[rev-vdW-DF2] one Mo atom filling a single Ti vacancy 5.1 Å beneath the Si/Ti-terminated (210) facet of TiSi, setting with a > c > b: h_Mo above the clean-surface top atomic plane = -5.14 Å, Mo displacement from the ideal lattice site = 0.01 Å, nearest-neighbor Mo–Si distance = 2.54 Å, atoms-in-molecules (AIM) charge of molybdenum = 0.17 e, maximum host-atom displacement = 0.05 Å
[binary-encounter-Bethe (BEB) theory on G0W0 levels//ωB97X-D3(BJ)] gaseous Se(OH)(OEt), name: ethoxo(hydroxo)selenium (remark: not checked against measurements): Maxwellian electron-impact ionization rate coefficient at Te = 2 eV = 4e-16 m³/s, Maxwellian electron-impact ionization rate coefficient at Te = 3 eV = 2.9e-15 m³/s, Maxwellian electron-impact ionization rate coefficient at Te = 5 eV = 1.8e-14 m³/s, Maxwellian electron-impact ionization rate coefficient at Te = 10 eV = 9.3e-14 m³/s
[r2SCAN meta-GGA] amorphous Ga-Zn oxide (Ga:Zn = 5:1), O atom (bonded to 3 Ga; 2.36 Å from the defect) at an O vacancy (charge +2; the missing O was bonded to 3 Ga and 1 Zn; nearest metals Zn at 2.3 Å, Ga at 2.4 Å, Ga at 2.5 Å, Ga at 2.6 Å and Ga at 3.2 Å) (remark: such values missed their lab check; a learned potential made the glass; includes a lasting rearrangement of the glass): ¹⁷O NMR quadrupolar coupling parameter C_Q = 4.91 MHz, EFG asymmetry parameter η = 0.29
[HSE06 hybrid DFT] anatase TiO₂ (I4₁/amd), Sc substitutional on Ti (ScTi), chemical potentials referenced to the elemental phases (remark: a hybrid suits this metal reservoir poorly; not checked against measurements): formation energy (charge +1, Fermi level at VBM) = 0.57 eV
[r²SCAN on r²SCAN+rVV10 geometries] clean InP(110), surface P atom (bonded to H and 3 In; 0.4 Å below the adsorbate-free surface's top heavy atom) beside the adsorbed product of the step H2O → OH* + H* (H2O dissociates at a bond to H), surface concentration Γ = 0.68 nm⁻² (remark: the product may have lower forms): Bader effective charge of phosphorus in the ground state = -0.17 e, P Bader charge (core-hole state, incl. hole charge) = -0.51 e
[r²SCAN with semicore states] amorphous In-Ga oxide (In:Ga = 1:2), Ga atom (bonded to 4 O at 1.85 to 1.89 Å), defect-free, quenched sample 7 (remark: such values missed their lab check; a learned potential made the glass): ⁷¹Ga NMR quadrupolar coupling parameter C_Q = -17.0 MHz
[harmonic transition-state theory on RPBE//rev-vdW-DF2] decomposition of SiCl₄* to SiCl₃* + Cl* on the Co/Si termination of CoSi(100) in the presence of preadsorbed cobalt (20.5 atoms/nm²), 1.17 nm² surface supercell (remark: may be too fast, as any rise to the separated fragments isn't counted; further bonds break past the saddle; the reactant is unbound in this method, so this means little): lg(k_fwd/s⁻¹) at 200 °C = 6.5, lg(k_fwd/s⁻¹) at 300 °C = 7.5, lg(k_fwd/s⁻¹) at 400 °C = 8.3
[r2SCAN meta-GGA] bromine-doped cubic-phase ZnS (F-43m) (Br on 1.56% of S sites, 4.0×10²⁰ Br atoms per cm³), periodic dopants in the neutral charge state, lattice vectors of the r2SCAN-relaxed undoped host, spin-orbit effects omitted (remark: the same calculation in HSE06 missed its lab check): theoretical shift in bandgap energy from the undoped to the doped crystal (host-like band edges) = -0.017 eV